First-principles data

substitutional In on the Al site near the amorphous Al2O3/bixbyite In2O3(001) interface, 1.7 Å into the amorphous Al2O3 from interface 1, at a site bonded to 4 O, Fermi level at the VBM of bixbyite In2O3, against tetragonal In and fcc Al | r2SCAN meta-GGA (remark: one site in one model; not converged with the cell's size; not checked against measurements) | formation energy (charge 0): 3.41 eV
atomic H adsorbed on Ir(211) precovered with 2.2 (MeCp) per nm², 1.82 nm² cell | rev-vdW-DF2 (remark: this method missed its lab check on clean surfaces) | formation energy (against H2(g)): -0.57 eV
interstitial oxygen close to the interface of m-HfO2(001) with amorphous SiO2, 5.1 Å into the monoclinic HfO2 from interface 2, bonded to 3 Hf + 1 O at charge +2, bonded to 3 Hf at charge -2, Fermi level at the VBM of monoclinic HfO2, against O2 molecules | r2SCAN meta-GGA (remark: one site in one model; the defect moves or rebonds away from this site; not checked against measurements) | formation energy (charge 0): 1.32 eV | formation energy (charge -1): 2.45 eV | formation energy (charge -2): 3.35 eV
Co(CO)(NO) adsorbate on the CoAl(110) slab with mixed Al–Co termination and a pre-existing O adlayer of 11.0 atoms/nm², 0.91 nm² surface supercell | RPBE//rev-vdW-DF2 (remark: the same calculation in rev-vdW-DF2 missed its lab check on clean surfaces; the surface itself rearranges) | formation energy (against Co(s), CH4(g), H2O(g), NH3(g) and H2(g)): 4.86 eV